DFT results

According to PBEsol, Ba2MgAsSb (No. 36) has a hole mass (harmonic mean over directions) of 0.308 m_e, a shear modulus (Hill average) of 17.97 GPa, a Young's modulus (Hill average) of 45.58 GPa, a Poisson's ratio (Hill average) of 0.269 and a longitudinal speed of sound in a polycrystal of 3.425 km/s.
At the r²SCAN level, a Na substitutional on Ca (NaCa) in Ca2PdAl3 (No. 194) (1 in 12) shows a lattice constant a of 5.587 Å, a lattice constant c of 8.881 Å, a mean distance from the doped site to its 16 nearest neighbours of 3.278 Å and a change in volume per atom of -0.448 %.
At the r²SCAN level, a Ta substitutional on Hf (TaHf) in ordered Hf0.5Zr1.5C (No. 164) (25% Ta) shows a lattice constant a of 6.608 Å, a lattice constant c of 5.385 Å, a mean distance from the doped site to its 3 nearest neighbours of 2.176 Å and a change in volume per atom of -1.290 %.
According to HSE06, Co3Ni8(100) (No. 12) (7.5 Å film) has a calculated band gap of 0.00 eV.
At the SevenNet-0 (machine-learned potential) level, a Cu substitutional on Zr (CuZr) (4-fold site) in Zr3GeO8 (No. 121) (1 in 12) shows a substitution energy of 10.91 eV.
According to optB86b-vdW, a Sn substitutional on Sb (SnSb) in ordered In0.5Al0.5P0.5Sb0.5 (No. 17) (1 in 8) has a calculated gap between filled and empty levels of 0.000 eV.
At the HSEsol level, Sc2AlNbO7 (Cm) shows a calculated band gap of 5.85 eV.
At the PBEsol level, a neutral vacant Se site (VSe) (next to 6 Mg) in MgScSe2 (No. 164) (36-atom cell, from the pure elements) shows a formation energy of 3.80 eV.
According to LDA, Sc substituting for Co in Co (Fm-3m) (1 in 27) (remark: doubtful: it includes the strain energy of another functional's geometry) has a substitution energy of -0.27 eV.
According to MS-B86bl, a neutral vacant Al site (VAl) (next to 4 Rh and 4 Ru) in Ru2RhAl3 (No. 123) (24-atom cell) has a density of states within about 0.4 eV of the Fermi level of 0.718 states/eV per atom.
According to HSE06, the (11-20) surface of InGaF6 (R-3) (10.3 Å film) has a calculated smallest direct gap of 5.563 eV.
According to HISS, CaY2As2(100) (No. 127) (11.6 Å film) has a density of states within about 0.2 eV of the Fermi level of 0.102 states/eV per atom.
At the HSEsol level, the (110) surface of Ti2Nb3N5 (I4/mmm) (6.5 Å film) shows a work function of 2.71 eV.
At the TM level, a F substitutional on O (FO) (3-fold site) in ordered Hf0.75Ti0.25O2 (No. 215) (1 in 16) shows a net spin moment of the cell of 1 μB and a largest spin moment on one atom of 0.462 μB.
According to r²SCAN+D3(BJ), Ba2Se3 (No. 36) has a calculated widest gap near the Fermi level of 1.662 eV and a calculated gap between filled and empty levels of 1.662 eV.
According to BEEF-vdW, a Zn substitutional on Mn (ZnMn) in MnAu5Al (No. 123) (1 in 4) (remark: doubtful: it includes the strain energy of another functional's geometry) has a substitution energy of -0.09 eV.